PBE gives GaAl3As4 (No. 115) a computed largest gap near E_F of 1.254 eV and a computed HOMO-LUMO gap of 1.254 eV. In experiments on Ga0.25Al0.75As (alloy, F-43m), the band gap is 2.0 eV (300 K, indirect, Schottky barrier photoresponse).

PBE predicts that a neutral Si vacancy (site 1 of 2) in Pd2Si (P31m) (27-atom cell) has a mean radial displacement of the defect's first coordination shell (positive outward) of 0.063 Å and a largest displacement of a host atom of 0.232 Å.

PBE gives the neutral oxygen vacancy (V_O) (site 3 of 3) in ZrTi3O8 (No. 21) (36-atom supercell) a mean radial displacement of the defect's first coordination shell (positive outward) of 0.159 Å and a largest displacement of a host atom of 0.195 Å.

PBE+U gives ilmenite TiFeO3 (No. 148) a total magnetic moment per atom of 0.8 μB per atom.

PBE predicts that CaZn2Sb2 (10-11) (No. 164) (6.9 Å thick film) has a valence band maximum below the vacuum level of 4.3 eV.

PBE predicts that Ge substituting for Si (site 2 of 4) in SnSi4C5 (R3m) (1 in 12) has a cell parameter a of 3.207 Å, a unit cell dimension c of 39.60 Å, a mean dopant–neighbour distance over the 4 closest atoms of 2.017 Å and a per-atom volume change ΔV/V_0 of 1.003 %.

PBEsol predicts that Nb4CrN5 (No. 139) (remark: not the ground state) has a spin polarization near the Fermi level of 7.20 % and a largest atomic spin magnetic moment of 2.204 Bohr magnetons.

PBE gives aluminum tantalate (110) (No. 12) (10.9 Å thick film) an average nearest-neighbor distance ⟨d_NN⟩ of 1.855 Å, a slab thickness between the outermost nuclei of 9.887 Å and a minimum nearest-neighbour distance of 1.804 Å.